gaseous BH2(PMe3), name: dihydrido(trimethylphosphine)boron | ωB97M-V//ωB97X-D3(BJ) (remark: not checked against measurements; the ion is at best metastable) | EA (adiabatic): -0.04 eV
gaseous C2HF3, name: trifluoroethylene | ωB97M-V//ωB97X-D3(BJ) (remark: the ion is at best metastable) | EA (adiabatic): -0.60 eV
gaseous IrOF3, name: trifluorooxoiridium | ωB97M-V//ωB97X-D3(BJ) (remark: not checked against measurements; a ground state's spin is unsure) | EA (adiabatic): 4.21 eV
gaseous Al(NMe2)3, name: tris(dimethylamido)aluminium | r2SCAN-D4//ωB97X-D3(BJ) (remark: not checked against measurements; the ion is at best metastable) | EA (adiabatic): -0.01 eV | VDE (anion): 0.72 eV